Simulation summary

According to PBEsol + Landauer transport, Cl substituting for Si at the (101) twin boundary in C54 TiSi2 (areal solute density 1.24 atoms/nm², lattice parameters ordered a < b < c) (remark: the same calculation in r2SCAN missed its lab check on pure metals' clean boundaries; the solute hardly binds there; the solute's site lies off the boundary plane; may not be converged) has a specific resistance added to the clean boundary's of 0.156 fΩ m², a specific resistance of 1.13 fΩ m², a mean electron reflection probability of 42.0 % and a Landauer conductance per area of 0.3730 ×10¹⁵ S/m².
At the r²SCAN on r²SCAN+rVV10 geometries level, an O atom (bonded to C and Al) of intact adsorbed Al(OMe)3 on bare Cu(111) (coverage 1.14 per nm²) shows a Bader charge of O (ground state) of -1.38 e, a Bader charge of O (with the core hole, counting its charge) of -0.79 e and an adsorbate's gain of Bader electrons with the core hole (which overstates the charge transfer) of 0.47.
At the BEEF-vdW on rescaled rev-vdW-DF2 geometries level, subsurface chlorine occupying an interstitial position in Ta(110) (Cl areal density 1.6 nm⁻², energetically preferred site between 2.15 and 4.3 Å deep) (remark: the same calculation in rev-vdW-DF2 missed its lab check on pure metals) shows an absorption energy (Cl taken from gaseous HCl minus ½ H2, negative if exothermic) of 3.06 eV and an energy relative to Cl on the surface of 5.40 eV.
According to ωB97M-V/SMD//B3LYP-D4, the hydrolysis of the Si-Si bond in Si(SiH3)(OH)2-SiH3 (a cluster model of silicon) in aqueous solution (associative path, 1 extra explicit water, pure water) (remark: this method missed its lab check; the change with temperature is unreliable) has a Gibbs energy barrier at 80 °C (largest rise from the reactants or any minimum reached first) of 120.6 kJ/mol, a log10 of the Eyring rate per bond in s⁻¹ (80 °C, in pure water) of -5.0, a Gibbs energy barrier at 160 °C (largest rise from the reactants or any minimum reached first) of 133.6 kJ/mol and a log10 of the Eyring rate per bond in s⁻¹ (160 °C, in pure water) of -3.2.